r2SCAN run on Zr2TiSi (P42/n), (130) surface finished: work function = 3.3 eV